DFT results

| Crystal | Symmetry | System | Functional | Formation energy [eV] |
|---|---|---|---|---|
| PdLi2Br6 | P-31m | neutral interstitial Li, pure-element reservoirs, 27-atom supercell | rVV10 | -2.6 |